Formula, Case, Functional, Remark, Result
TiNI2 adsorbed on N/Ti-terminated TiN(100), -, optB88-vdW//rev-vdW-DF2, the same calculation in rev-vdW-DF2 missed its lab check, "ΔEf [Ti(s), HI(g), NH₃(g), H₂(g) reference] -5.02 eV"
Al(CH3CH(CH2)CH3)(Me-amd) adsorbed on Al/Sc-terminated Al3Sc(111), "Me-amd: N,N'-dimethylacetamidinate", RPBE//rev-vdW-DF2, the same calculation in rev-vdW-DF2 missed its lab check, "ΔEf [Al(s), CH₄(g), NH₃(g), H₂(g) reference] 7.48 eV"